DFT results

Crystal & Symmetry & System & Theory & Result \\
\hline
FeInAlF6 & C2 & - & HSE06 & largest magnitude of the magnetisation integrated over one Fe-centred atomic sphere 3.51 μB \\
Rb2SnBr2Cl2 & I4/mmm & 119Sn Mössbauer spectrum & r²SCAN+rVV10 & Sn Mössbauer shift δ (w.r.t. CaSnO3 or SnO2) 4.21 mm/s; electric quadrupole splitting at the tin nucleus 0.12 mm/s; principal component of the electric field gradient at the tin site -1.45 ×10²¹ V/m²; η of the EFG at Sn 0.00 \\
orthorhombic TeSe & Cmcm, no. 63 & - & r²SCAN+rVV10 & C_abs/V of a small sphere in water (400–700 nm) 3.7 μm²/μm³; C_abs/V of a small sphere in water (700–1350 nm) 0.65 μm²/μm³ \\
CaMgAg2 & R-3m & - & r2SCAN & reflectivity for light of wavelength 450 nm 72 %; reflectivity for light of wavelength 550 nm 82 %; reflectivity for light of wavelength 633 nm 80 %; reflectivity for light of wavelength 650 nm 79 % \\
monoclinic NbZr2HfN4 & P2/m, no. 10 & - & r2SCAN & VLT (10 nm film) 47 %; hyperbolic bandwidth 0.00 eV; absorptive part ε2 of the interband dielectric function averaged from 800 to 2500 nm 39 \\
cubic GaIrTi2 & F-43m, no. 216 & - & r2SCAN & ΔEf -0.7 eV per atom \\
Rb2Na2CeO4 & C2/m & - & r2SCAN & ΔEf -2.2 eV per atom \\
trigonal SnInS3 & P-31m, no. 162 & - & HSE06 & computed Eg 1.0 eV \\